When a Zn atom (bonded to 4 O at 1.86 to 2.04 Å) in amorphous InGaZnO4 of low density (5.53 g/cm³) (defect-free, quenched sample 8) is calculated with LAK on r2SCAN geometries (remark: such values missed their lab check; a learned potential made the glass), the zinc-67 quadrupolar coupling C_Q is -27.4 MHz.